First-principles data

HSE06 run on monoclinic HfO2 [P21/c], Mg on Hf's site next to Ta on Hf's site, charge -2, spin 1/2, about C1 symmetry, nucleus: Hf with 7 O at 2.05 to 2.24 Å, 3.43 Å from the atom with the most spin (remark: hardly checked against measurements for such a metal; the isotropic part lacks core polarization) finished: principal component of A(¹⁷⁷Hf) with the smallest absolute value = 19.4 MHz, ¹⁷⁷Hf A-tensor eigenvalue of intermediate magnitude = 20.3 MHz, largest-magnitude principal value of the ¹⁷⁷Hf hyperfine tensor = 20.7 MHz
HSE06 run on ordered Hf0.5Zr0.5O2 [Pc, monoclinic], Si_Hf–Al_Hf, polar orthorhombic phase, Hf and Zr in alternate (001) planes, charge 0, spin 1/2, about C1 symmetry, nucleus: Hf with 7 O at 2.05 to 2.37 Å, 3.6 Å from the atom with the most spin (remark: a lower, rearranged state exists; the isotropic part lacks core polarization) finished: principal component of A(¹⁷⁷Hf) with the smallest absolute value = -5.78 MHz, ¹⁷⁷Hf A-tensor eigenvalue of intermediate magnitude = -7.92 MHz, largest-magnitude principal value of the ¹⁷⁷Hf hyperfine tensor = -7.94 MHz